{"formula": "the aqueous oxidation of the Si-C bond of Si(OH)2F-CH3 (a cluster model of a low-k organosilicate) by peracetic acid", "case": "3 further explicit waters, etchant at 1 mol/L, multistep oxidation", "xc": "PBE0-D3(BJ)/SMD//B3LYP-D4", "remark": "this method missed its lab check; the change with temperature is unreliable; B3LYP-D4 and ωB97M-V disagree, so the saddle may be misplaced", "log10 of the Eyring rate per bond in s⁻¹ (80 °C, 1 mol/L of etchant)": -7.4}
{"formula": "β-ZrF4(-111)", "case": "ligand transfer F* + Ga(NMe2)3 → NMe2* + GaF(NMe2)2, which hands NMe2 to a top Zr atom (originally bonded to 6 F), 1.80 nm² cell", "xc": "rev-vdW-DF2//r2SCAN+rVV10", "remark": "r2SCAN+rVV10 missed its lab check on barriers; a higher saddle may lie on the way; a lower path may exist; a more strongly bound state lies off this path", "overall barrier (largest rise from any state to a later one, desorption included) [eV]": 1.35}
{"formula": "amorphous In-Ga-Zn oxide (In:Ga:Zn = 2:1:3)", "case": "Zn atom (bonded to 5 O; 3.64 Å from the defect) at interstitial H (charge +1; as a hydroxyl; nearest metals In at 2.5 Å, Zn at 2.6 Å, In at 2.6 Å, Zn at 2.7 Å and Zn at 2.8 Å)", "xc": "r²SCAN", "remark": "such values missed their lab check; a learned potential made the glass; the sign means little, as η is near 1", "quadrupole coupling C_Q of ⁶⁷Zn [MHz]": 14.7, "field-gradient asymmetry η": 0.99}
{"formula": "diffusion of subsurface H toward the stepped Ru(10-15) surface", "case": "the most weakly bound atom of an adsorbed layer of 9.9 H atoms/nm² (10 per cell), with the others left on the surface, from its most stable site up to 2.15 Å deep to that on the surface", "xc": "rev-vdW-DF2", "remark": "not checked against measurements", "overall barrier (without zero-point energy) [eV]": 0.33, "zero-point correction to the barrier [eV]": 0.05, "rate prefactor (300 °C) [s⁻¹]": 8.6e+12}
{"formula": "amorphous HfO2 with 6.7 OH per nm²", "case": "recoil ejection of Hf from the surface, kick along the outward normal to the Hf atom, which has 7 Hf-O bonds to the surface and lies 4.27 Å below the highest atom, 1.19 nm² cell at 0 K", "xc": "HSE06 on r2SCAN geometries", "remark": "not checked against measurements; a learned potential made the glass", "frozen-atom removal energy (to take neutral Hf far away with every atom frozen) [eV]": 24.68}
{"formula": "bimolecular gas-phase exchange GeH2Cl2 + AlH3 → GeH3Cl + AlH2Cl", "xc": "r2SCAN-D4//ωB97X-D3(BJ)", "remark": "not checked against measurements", "reaction enthalpy at 298 K [kJ/mol]": -96.3}
{"formula": "the reaction CCHCHC(O)CCHCHC* → CCHCHCO* + CCHCHC* on Pt(111)", "xc": "rev-vdW-DF2", "remark": "not checked against measurements", "reaction energy (each species adsorbed separately) [eV]": -0.47}
{"formula": "Nb4N3", "sg": "I4/mmm", "case": "substitutional La impurity at the Nb site, the lowest of the inequivalent sites", "xc": "optB86b-vdW on r2SCAN geometries", "remark": "not checked against measurements", "solution energy (against bulk La and bulk Nb) [eV]": 1.69}
{"formula": "the reaction Si2H6* → SiH3SiH2* + H* on Ni/Si-terminated NiSi(111) precovered with 1.3 iPr-amd per nm²", "case": "1.54 nm² cell, iPr-amd: N,N'-diisopropylacetamidinate", "xc": "harmonic transition-state theory on rev-vdW-DF2", "remark": "this method missed its lab check on clean surfaces' barriers; the layer rearranges into a higher form than its reference, and a lower one may exist; the barrier may be far too high, as the top wasn't joined to the reactant; no saddle, as the path falls straight to the products", "log10 of the backward rate constant in s⁻¹ (300 °C, per site at unit coverages)": -0.2}
{"formula": "N₂H₄* → NH₂NH* + H* on Mo(321) precovered with 6.3 Br/nm²", "case": "1.11 nm² cell", "xc": "RPBE//rev-vdW-DF2", "remark": "the barrier may be too high, as the path starts above the reactants' lowest state; any barrier to entering the layer is left out", "energy of the transition state relative to the gas-phase reactant [eV]": 0.25}
{"formula": "a-Ga-Zn-O (cation ratio Ga:Zn = 5:1)", "case": "O atom (bonded to 3 Ga and 1 Zn; to 2 Ga and 1 Zn without the defect; 2.57 Å from the defect) at an O vacancy with one H 2.4 Å away (charge -1; as H on metal; the missing O was bonded to 2 Ga and 1 Zn; the metals nearest to the vacant site are Ga at 1.5 Å, Zn at 1.7 Å, Ga at 2.1 Å, Ga at 2.6 Å and Ga at 2.9 Å)", "xc": "r²SCAN", "remark": "such values missed their lab check; a learned potential made the glass; metals trap two of the electrons", "quadrupole coupling C_Q of ¹⁷O [MHz]": 2.00, "field-gradient asymmetry η": 0.65}
{"formula": "Sr,Nb-codoped polar orthorhombic HfO2 (Pca2₁) with 6.25% Sr and 12.5% Nb on the cation sites", "case": "stress-free, one quasi-random Hf26Nb4Sr2O64 cell", "xc": "r2SCAN+rVV10", "mean Born effective charge of Nb [e]": 6.15, "mean Born effective charge of Hf [e]": 5.26, "mean Born effective charge of Sr [e]": 2.65, "mean Born effective charge of O [e]": -2.61}